DFT results

## charge-compensated La-doped tetragonal ZrO2 (P42/nmc) with La on 6.25% of cation sites and vacancies on 1.56% of O sites, in-plane lattice fixed to the polar phase's (001) plane at -1% biaxial strain, most stable orientation of this phase, one Zr30La2O63 special quasirandom structure
r2SCAN+rVV10 results
mean Born charge of lanthanum: 4.29 e
mean Born charge of zirconium: 5.42 e
mean Born charge of oxygen: -2.72 e

## tetragonal P42/nmc ZrO2 with La and W substituting 6.25% and 3.12% of the cations, respectively, σ = 0, single SQS configuration, Zr29La2WO64
r2SCAN+rVV10 results
mean Born charge of lanthanum: 4.29 e
mean Born charge of zirconium: 5.44 e
mean Born charge of tungsten: 6.36 e
mean Born charge of oxygen: -2.70 e

## lanthanum-doped ZrO2 in the polar Pca2_1 phase, La on 12.5% of cation sites with compensating V_O on 3.12% of O sites, σ = 0, single SQS configuration, Zr28La4O62
r2SCAN+rVV10 results
remark: the polar phase is strongly distorted
mean Born charge of lanthanum: 4.25 e
mean Born charge of zirconium: 5.34 e
mean Born charge of oxygen: -2.69 e

## charge-compensated La-doped tetragonal ZrO2 (P42/nmc) with La on 12.5% of cation sites and vacancies on 3.12% of O sites, in-plane lattice fixed to the polar phase's (111) plane at 0% biaxial strain, most stable orientation of this phase, one Zr28La4O62 special quasirandom structure
r2SCAN+rVV10 results
remark: the tetragonal cell is distorted, and is tetragonal only on average
mean Born charge of lanthanum: 4.24 e
mean Born charge of zirconium: 5.39 e
mean Born charge of oxygen: -2.71 e

## charge-compensated La-doped tetragonal Hf0.75Zr0.25O2 (P42/nmc) with La on 12.5% of cation sites and vacancies on 3.12% of O sites, σ = 0, single SQS configuration, Hf21Zr7La4O62
r2SCAN+rVV10 results
remark: the tetragonal cell is distorted, and is tetragonal only on average; nearer to cubic than to tetragonal
mean Born charge of lanthanum: 4.23 e
mean Born charge of hafnium: 5.23 e
mean Born charge of zirconium: 5.38 e
mean Born charge of oxygen: -2.65 e

## La/Ta co-substituted ZrO2 (monoclinic, P21/c) with cation fractions of 6.25% and 6.25%, respectively, in-plane lattice fixed to the polar phase's (001) plane at 0% biaxial strain, most stable orientation of this phase, one Zr28La2Ta2O64 special quasirandom structure
r2SCAN+rVV10 results
mean Born charge of lanthanum: 4.35 e
mean Born charge of zirconium: 5.32 e
mean Born charge of tantalum: 6.34 e
mean Born charge of oxygen: -2.66 e

## La/Nb co-substituted HfO2 (monoclinic, P21/c) with cation fractions of 12.5% and 12.5%, respectively, σ = 0, single SQS configuration, Hf24La4Nb4O64
r2SCAN+rVV10 results
mean Born charge of lanthanum: 4.29 e
mean Born charge of hafnium: 5.21 e
mean Born charge of niobium: 6.15 e
mean Born charge of oxygen: -2.61 e

## P21/c HfO2 with 12.5% of the cations replaced by La, charge-balanced by O vacancies at 3.12% site concentration, in-plane lattice fixed to the polar phase's (111) plane at +2% biaxial strain, most stable orientation of this phase, one Hf28La4O62 special quasirandom structure
r2SCAN+rVV10 results
mean Born charge of lanthanum: 4.29 e
mean Born charge of hafnium: 5.10 e
mean Born charge of oxygen: -2.58 e

## tetragonal ZrO2 in P42/nmc with La at 12.5% and Si at 6.25% of the cation sites and O vacancies at 3.12% of the O sites for charge neutrality, σ = 0, single SQS configuration, Zr26La4Si2O62
r2SCAN+rVV10 results
remark: the tetragonal cell is distorted, and is tetragonal only on average
mean Born charge of lanthanum: 4.24 e
mean Born charge of zirconium: 5.33 e
mean Born charge of silicon: 3.61 e
mean Born charge of oxygen: -2.63 e

## tetragonal P42/nmc ZrO2 with La and Ta substituting 3.12% and 3.12% of the cations, respectively, σ = 0, single SQS configuration, Zr30LaTaO64
r2SCAN+rVV10 results
mean Born charge of lanthanum: 4.25 e
mean Born charge of zirconium: 5.45 e
mean Born charge of tantalum: 6.08 e
mean Born charge of oxygen: -2.72 e

## polar orthorhombic Hf0.5Zr0.5O2 whose cation sites are 3.12% La and 3.12% Y, with 1.56% of the O sites vacant to compensate, σ = 0, single SQS configuration, Hf15Zr15LaYO63
r2SCAN+rVV10 results
mean Born charge of lanthanum: 4.24 e
mean Born charge of hafnium: 5.23 e
mean Born charge of zirconium: 5.30 e
mean Born charge of yttrium: 4.01 e
mean Born charge of oxygen: -2.64 e

## polar orthorhombic (Pca21) Hf0.5Zr0.5O2 with La on 6.25% of the cation sites and Ta on 6.25% of the cation sites, (001) film at -2% biaxial strain, one quasi-random Hf14Zr14La2Ta2O64 cell
r2SCAN+rVV10 results
mean Born charge of lanthanum: 4.38 e
mean Born charge of hafnium: 5.27 e
mean Born charge of zirconium: 5.36 e
mean Born charge of tantalum: 6.25 e
mean Born charge of oxygen: -2.66 e

## tetragonal ZrO2 in P42/nmc with La at 6.25% and Ce at 3.12% of the cation sites and O vacancies at 1.56% of the O sites for charge neutrality, σ = 0, single SQS configuration, Zr29La2CeO63
r2SCAN+rVV10 results
mean Born charge of lanthanum: 4.27 e
mean Born charge of zirconium: 5.43 e
mean Born charge of cerium: 5.36 e
mean Born charge of oxygen: -2.72 e

## monoclinic (P21/c) HfO2 with La on 6.25% of the cation sites and Ta on 6.25% of the cation sites, clamped to the polar phase's (001) plane at +2% biaxial strain, in its own lowest orientation, one quasi-random Hf28La2Ta2O64 cell
r2SCAN+rVV10 results
mean Born charge of lanthanum: 4.31 e
mean Born charge of hafnium: 5.17 e
mean Born charge of tantalum: 6.23 e
mean Born charge of oxygen: -2.59 e

## lanthanum-doped Hf0.5Zr0.5O2 in the polar Pca2_1 phase, La on 6.25% of cation sites with compensating V_O on 1.56% of O sites, film orientation (111), -3% biaxial strain, Hf15Zr15La2O63 simulation cell, one quasi-random structure
r2SCAN+rVV10 results
mean Born charge of lanthanum: 4.33 e
mean Born charge of hafnium: 5.23 e
mean Born charge of zirconium: 5.29 e
mean Born charge of oxygen: -2.64 e

## polar orthorhombic (Pca21) Hf0.5Zr0.5O2 with La on 3.12% of the cation sites, Gd on 3.12% of the cation sites and compensating vacancies on 1.56% of the O sites, stress-free, one quasi-random Hf15Zr15LaGdO63 cell
r2SCAN+rVV10 results
mean Born charge of lanthanum: 4.24 e
mean Born charge of hafnium: 5.23 e
mean Born charge of zirconium: 5.30 e
mean Born charge of gadolinium: 4.06 e
mean Born charge of oxygen: -2.64 e

## La/F co-substituted polar orthorhombic ZrO2, La at 3.12% of the cation sublattice and F at 1.56% of the anion sublattice, σ = 0, single SQS configuration, Zr31LaO63F
r2SCAN+rVV10 results
mean Born charge of lanthanum: 4.34 e
mean Born charge of zirconium: 5.36 e
mean Born charge of oxygen: -2.68 e
mean Born charge of fluorine: -1.62 e

## monoclinic (P21/c) HfO2 with La on 3.12% of the cation sites, Al on 3.12% of the cation sites and compensating vacancies on 1.56% of the O sites, stress-free, one quasi-random Hf30LaAlO63 cell
r2SCAN+rVV10 results
mean Born charge of lanthanum: 4.32 e
mean Born charge of hafnium: 5.10 e
mean Born charge of aluminum: 3.48 e
mean Born charge of oxygen: -2.55 e

## P21/c Hf0.5Zr0.5O2 with 12.5% of the cations replaced by La, charge-balanced by O vacancies at 3.12% site concentration, in-plane lattice fixed to the polar phase's (001) plane at -2% biaxial strain, most stable orientation of this phase, one Hf14Zr14La4O62 special quasirandom structure
r2SCAN+rVV10 results
mean Born charge of lanthanum: 4.31 e
mean Born charge of hafnium: 5.15 e
mean Born charge of zirconium: 5.21 e
mean Born charge of oxygen: -2.62 e